Compound, Case, Method, Remark, Result
bare β-Ga2O3(010), "surface Ga atom (bonded to 3 O, and to Br of the adsorbate; 0.1 Å below the adsorbate-free surface's top heavy atom; Ga-O 1.76 to 1.87 Å, Ga-adsorbate Br 2.57 Å) beside reacted HBr (split into Br (on Ga) and H (on O)), coverage 0.73 per nm²", HSE06 ΔSCF on r²SCAN+rVV10 geometries, "its lab check passed, but had no case like this; the surface is metastable, as it has a lower form; its calibration, in a metal, may not carry over; other products may be lower", binding energy E_b of the gallium 2p3/2 level with respect to the vacuum level of the surface without adsorbates (calibrated to one measured line) 1123.35 eV
clean GaAs(110) surface, "surface Ga atom (bonded to 3 As, and to O of the adsorbate; 0.4 Å below the adsorbate-free surface's top heavy atom) beside intact adsorbed hexafluoroacetylacetone (enol), θ = 0.74 nm⁻²", PBEsol ΔSCF on r²SCAN+rVV10 geometries, "its lab check passed, but had no case like this; its calibration, in a metal, may not carry over", binding energy E_b of the gallium 2p3/2 level with respect to the vacuum level of the surface without adsorbates (calibrated to one measured line) 1121.67 eV
bare Cu(111), "Ga atom (in BrGa; bonded to Br, and to 3 Cu of the surface) of reacted GaBr3 (split into BrGa (on Cu) and 2 × Br (on Cu)), coverage 1.14 per nm²", PBEsol ΔSCF on r²SCAN+rVV10 geometries, "its lab check passed, but had no case like this; its calibration, in a metal, may not carry over; other products may be lower", "Ga 2p3/2 binding energy (referenced to the Fermi level, calibrated to one measured line) 1116.84 eV"
bare GaN(10-10), "surface Ga atom (bonded to 3 N, and to N of the adsorbate; 0.1 Å below the adsorbate-free surface's top heavy atom; one of 2 alike) beside reacted SiH(NMe2)3 (split into C4H13N2Si (on Ga and N) and C2H6N (on Ga)), coverage 1.01 per nm²", HSE06 ΔSCF on r²SCAN+rVV10 geometries, "its lab check passed, but had no case like this; its calibration, in a metal, may not carry over; other products may be lower", binding energy E_b of the gallium 2p3/2 level with respect to the vacuum level of the surface without adsorbates (calibrated to one measured line) 1121.70 eV
clean TiN(100) surface, "Ga atom (in C2H6Ga; bonded to 2 C, and to N and Ti of the surface) of the adsorbed product of the step GaMe3 → GaMe2* + Me*, θ = 0.86 nm⁻²", PBEsol ΔSCF on r²SCAN+rVV10 geometries, "its lab check passed, but had no case like this; the program warned about the relaxation's electronic state; its calibration, in a metal, may not carry over; the product may have lower forms", "Ga 2p3/2 binding energy (referenced to the Fermi level, calibrated to one measured line) 1116.18 eV"